Computed values

compound & symmetry & case & method & remark & result & experimental value \\
\hline
rhombohedral ordered KBa$_{1.5}$Sr$_{1.5}$ & R3m, no. 160 & - & LDA & - & theoretical band gap E$_{g}$ 0.0 eV & - \\
hexagonal Y2O2S & P-3m1 & - & HSE06@PBE & - & theoretical E$_{g}$ (direct) 4.434 eV & - \\
orthorhombic K$_{3}$B$_{2}$Ta$_{2}$NbO$_{12}$ & Amm2, no. 38 & - & r2SCAN & - & mean atomic volume 13 Å³ per atom & - \\
monoclinic SnZr$_{3}$Si$_{4}$S$_{2}$O$_{14}$ & Pm, no. 6 & - & r2SCAN & - & formation energy from the elements -2.8 eV per atom & - \\
cubic Li-Mg compound Li$_{3}$Mg$_{5}$ & Im$\bar{3}$m, no. 229 & - & PBEsol & - & formation energy from the elements 0.0 eV per atom & - \\
cubic ordered Cs$_{0.5}$K$_{0.5}$MgF$_{3}$ & Fm$\bar{3}$m, no. 225 & - & PET-MAD-S 1.6 (machine-learned potential) & - & mean atomic volume 14 Å³ per atom & - \\
tetragonal HgCu$_{2}$I$_{4}$ & - & - & PBE & - & formation energy from the elements -0.4 eV per atom & - \\
tetragonal niobium phosphide (NbP) & I4$_{1}$md, no. 109 & - & SevenNet-0 (machine-learned potential) & - & mean atomic volume 16 Å³ per atom & - \\
rhombohedral ordered In$_{0.5}$GaAl$_{0.5}$Se$_{3}$ & R3, no. 146 & neutral Ga vacancy defect (VGa) (site 1 of 2), 30-atom cell & PBEsol & - & mean outward relaxation of the nearest neighbours around the defect -0.010 Å; maximum host-atom displacement 0.352 Å & - \\
MnAl2O4 spinel & Fd-3m & - & PBEsol & - & largest on-site spin moment 4.327 μB & ordered moment = 3.7 μB (spinel, for Mn, neutron diffraction) \\
tetragonal ordered Cs$_{0.25}$K$_{0.5}$Rb$_{0.25}$I$_{0.5}$Br$_{0.5}$ & I$\bar{4}$m2, no. 119 & - & PBEsol+D3(BJ) & - & m$_{e}$* 0.35 m0 & - \\
zinc-blende InP & F-43m & neutral P vacancy, 32-atom cell & PBE & doubtful & total magnetic moment per cell 0.324 μB; largest on-site spin moment 0.013 μB & - \\
(001)-oriented scheelite HfGeO$_{4}$ surface & - & 10.5 Å film & PBEsol & - & ionization potential (IP) 7.6 eV & - \\
Cu & - & - & PBE+D3 & - & density of states within about 0.4 eV of the Fermi energy 0.283 states/eV per atom & - \\
(0001)-oriented 4H-Ag surface & - & 4.7 Å film & RPBE & doubtful & density of states within about 0.2 eV of the Fermi energy 0.289 states/eV per atom & - \\
HfZrN2 & P4/mmm & - & WC & - & density of states within about 0.2 eV of the Fermi energy 0.310 states/eV per atom; mean Fermi speed 10.23 10⁵ m/s & - \\